formula, symmetry, case, method, remark, result
bcc tantalum Σ17(410)[001] symmetrical tilt grain boundary, -, -, PBEsol, not checked against measurements, work of separation 4.24 J/m^2
SiClCH2CHCH2/NiSi(111) with mixed Ni/Si termination, -, -, rev-vdW-DF2, the surface itself rearranges, "d_min(C–Si), adsorbate C to surface Si 1.92 angstrom; d_min(Si–Ni), adsorbate Si to surface Ni 2.38 angstrom; shortest bond from adsorbate Si to surface Si 2.40 angstrom; maximum C–C bond distance in the adsorbate 1.54 angstrom; C–Si bond distance in the adsorbate 1.91 angstrom; Si–Cl bond distance in the adsorbate 2.13 angstrom"
GaAs, F-43m, "intrinsic stacking fault on (111), periodic images 46 Å apart", r2SCAN, not checked against measurements, calculated band gap of the perfect crystal 0.958 eV
(2×2)-O_hcp/Ru(0001) at θ_O = 0.25, -, "C atom (bonded to H, C and N, and to Ru of the surface; one of 2 alike) of intact adsorbed 1,3-dimethylimidazol-2-ylidene, coverage = 0.99/nm2", r2SCAN+rVV10, a bond of the surface opens, r(C-H) 1.08 angstrom; C-C bond distance 1.44 angstrom; r(C-N) 1.46 angstrom; carbon–ruthenium bond distance to the surface 2.16 angstrom; perpendicular height above the outermost heavy atom of the adsorbate-free substrate 0.9 angstrom